Simulation summary

compound	symmetry	case	theory	remark	result
A15 Mo3Ga	Pm-3n	at 4.5 GPa	DFT (PBEsol)	-	mean density of states in a window of roughly ±0.2 eV centred on E$_{F}$ 0.434 states/eV per atom
AlCoBi$_{2}$O$_{6}$	R3, #146	-	DFT (PBEsol)	-	CBM effective mass 0.90 m_0
YGaO3	P63/mmc	-	DFT (PBEsol)	-	formation energy from the elements -2.80 eV per atom
AlGaInSb$_{3}$	Imm2, #44	+1% strain along the [001] axis, no transverse cell relaxation	DFT (PBEsol)	doubtful: the gap is so narrow that the bands may be crossed or inverted	calculated energy band gap 0.13 eV
Co2AlO4	Fd-3m	-	DFT (PBEsol)	-	calculated density 5.134 g cm⁻³; mean nearest-neighbour distance 1.851 angstrom; lattice parameter a 8.145 angstrom; average nearest-neighbor distance at the 6-coordinate Co site 2.026 angstrom
AlTlPAs	P3m1, #156	-	PET-OMat-S (machine-learned potential)	without LO-TO splitting	highest phonon wavenumber at q = 0 (without LO–TO splitting) 356 1/cm
SnGe$_{2}$Si$_{5}$	P3m1, #156	external pressure of 4 GPa	GFN1-xTB (tight binding)	-	mean atomic volume 22.5 Å^3/atom
WTa	Cmmm, #65	+3% uniaxial deformation along [100]	r2SCAN meta-GGA	-	mean atomic volume 17.0 Å^3/atom
RhLi$_{8}$O$_{6}$	P6$_{3}$cm, #185	-	MACE-MPA-0 (machine-learned potential)	without LO-TO splitting	highest phonon wavenumber at q = 0 (without LO–TO splitting) 598 1/cm
RuMoRbAs$_{2}$	I-4m2, #119	+2.4% uniaxial deformation along [110]	r2SCAN meta-GGA	-	mean density of states in a window of roughly ±0.2 eV centred on E$_{F}$ 0.570 states/eV per atom
tantalum(IV) chloride	P4/mcc, #124	-	DFT (PBE)	doubtful	mean density of states in a window of roughly ±0.4 eV centred on E$_{F}$ 0.079 states/eV per atom
Cr$_{2}$SO$_{9}$	Cmmm, #65	-	DFT (PBE)	-	mean density of states in a window of roughly ±0.4 eV centred on E$_{F}$ 0.478 states/eV per atom; spin polarization near the Fermi level -25.38 %; highest spin magnetic moment among all atomic sites 0.318 Bohr magnetons
ZnBaNF	P4/nmm, #129	-	DFT (PBE)	-	calculated density 5.944 g cm⁻³; mean nearest-neighbour distance 2.390 angstrom; lattice parameter a 3.825 angstrom; lattice parameter c 9.000 angstrom; average nearest-neighbor distance at the 4-coordinate N site 2.197 angstrom
Y$_{4}$As$_{2}$Te$_{3}$	P-6m2, #187	-	MACE-MPA-0+D3(BJ) (machine-learned potential)	-	mean atomic volume 30.1 Å^3/atom
SrSi$_{6}$N$_{8}$	Imm2, #44	under +4.5% shear between [001] and [100]	DFT (PBEsol)	-	mean nearest-neighbour distance 1.774 angstrom; shortest N nearest-neighbour distance 1.678 angstrom; maximum distance from N to its first-shell neighbors 1.778 angstrom
GaIn$_{3}$Te$_{4}$	-	isolated sheet	r2SCAN+D3(BJ)	-	calculated energy band gap 1.56 eV